First-principles data

1. Ta₂WVTe₈ (P3m1, no. 156), +1.6% biaxial strain in the (0001) plane: r²SCAN+rVV10 cell parameter a 3.695 angstrom, lattice parameter c 27.80 angstrom, crystallographic density Dx 8.172 g cm⁻³, nearest-neighbor distance averaged over all atoms 2.771 angstrom, minimum first-shell distance around V 2.730 angstrom, distance from V to its farthest first-shell neighbor 2.732 angstrom
2. Ir₃SiO₈ (Immm, no. 71): MACE-MPA-0 (machine-learned potential) Hill shear modulus 68.30 GPa, Young's modulus (Voigt–Reuss–Hill average) 188.2 GPa, νH 0.378, polycrystalline longitudinal elastic wave velocity vl 5.957 km s⁻¹, aggregate shear-wave velocity VS 2.643 km s⁻¹, Debye temperature from elastic constants 407.2 K
3. PdPtGe (P63mc), -1.2% biaxial strain in the (0001) plane: MACE-MPA-0 (machine-learned potential) ΔE vs. the undeformed cell 2.499 meV atom⁻¹, mean in-plane stress σ∥ (positive = tensile) -2.043 GPa
4. Sr₅BiPO₂ (Cm, no. 8), on the lattice of Ba5BiPO2: GGA-PBEsol threshold energy for strong absorption (10 per micrometer) 1.556 eV, reflectivity at 589 nm 37.55 %, n at 589 nm 3.455, extinction coefficient k at 589 nm 1.510, n at 193 nm 1.102, extinction coefficient k at 193 nm 1.249
5. FeCu₃Ni₃ (I4mm, no. 107): PET-OMat-S (machine-learned potential) volume 11.3 Å3/atom
6. Sb2CrO2S3 (I4/mmm), spins alternating (110) planes: HISS net magnetization 0.00 μ_B/atom
7. CaYZn₂Ga₂ (P3̄m1, no. 164): r²SCAN volume 20.8 Å3/atom
8. CoCuBi (F4̄3m, no. 216): GGA-PBEsol (remark: doubtful: the cell is unstable against strain in DFT) elastic stiffness constant C11 74.54 GPa, elastic stiffness constant C12 97.30 GPa, elastic stiffness constant C44 1.21 GPa